Simulation summary

DFT (r2SCAN) gives amorphous W2N (without spin, neighbours within 0.45 Å of the summed covalent radii) (remark: a learned potential made the glass) a mean d(N-W) of 2.11 angstrom and a mean W-W distance of 2.98 angstrom.